DFT results

- Ge1 S3 Se1 Zn2 (#8): r²SCAN (remark: doubtful) harmonic average of the effective mass of holes over crystal directions 0.641 m_0
- bismuth sulfobromide (BiSBr) (#11), -0.8% equibiaxial strain in (100): rVV10 lowest zone-center optical phonon frequency (negative if imaginary) 38.75 cm⁻¹
- Al2 N4 Sc1 Y1 (#12), +3% equibiaxial strain in (001): RS-DDH calculated min. direct gap 2.468 eV
- Pb3 S1 Sn1 Te3 (#160), +2% strain along [0001], no Poisson relaxation: HSE calculated min. direct gap 1.018 eV, E_strained − E_unstrained 1.525 meV atom⁻¹, σ_uniaxial (tensile > 0) 0.712 GPa
- Ag1 In2 Sr1 (#160): PET-OMAD-S (machine-learned potential) ΔE_f -0.3 eV atom⁻¹
- Ag2 Pd1 Pt5 (#71), +1.6% strain along [001], no Poisson relaxation: r²SCAN near-Fermi-level density of states (DOS, window half-width ≈ 0.2 eV) 0.872 states/eV per atom, E_strained − E_unstrained 3.336 meV atom⁻¹, σ_uniaxial (tensile > 0) 4.113 GPa
- As3 B2 Ga4 Sb3 (#156): PET-OMat-S+D3(BJ) (machine-learned potential) isotropic shear modulus μ (Hill approximation) 27.18 GPa, aggregate Young's modulus Y (VRH) 71.41 GPa, elastic tensor component C11 89.09 GPa, elastic tensor component C12 40.62 GPa, elastic tensor component C13 47.62 GPa, elastic tensor component C33 140.4 GPa
- Ca2 Ge2 Ni1 Ru1 (#115): GGA-PBEsol lowest zone-center optical phonon frequency (negative if imaginary) 126.7 cm⁻¹, phonon-induced electrical resistivity parallel to the basal plane at room temperature 36.16 μΩ cm, phonon-limited electrical resistivity ρ_c at room temperature 32.77 μΩ cm, electron-phonon interaction constant lambda 0.342, conduction-electron mean free path at room temperature 5.385 nm
- Fr2 H6 Pd1 (#225), at p = 3 GPa: DD-PBE0 calculated electronic band gap 5.4 eV
- Mn3 Nb2 Sn1 (#166), same cell size and shape as Nb2Mn3Ge: MACE-MPA-0 (machine-learned potential) (remark: without LO-TO splitting) highest Γ-point phonon frequency 421 cm⁻¹
- Cd2 Hg1 Mg1 S4 (#6): r2SCAN+D4 (remark: without LO-TO splitting) highest Γ-point phonon frequency 344 cm⁻¹
- Ag4 La1 Zn2 (#139), same cell size and shape as LaAg4Al2: r²SCAN near-Fermi-level density of states (DOS, window half-width ≈ 0.2 eV) 0.467 states/eV per atom